Simulation summary

At the optB88-vdW level, Co2RuNi2Si10 (Imm2, no. 44) (remark: doubtful: it includes the strain energy of another functional's geometry) shows an enthalpy of mixing ΔH_mix from the Immm end members Co3Ni2Si10 and Ru3Ni2Si10 of 4.356 meV/atom.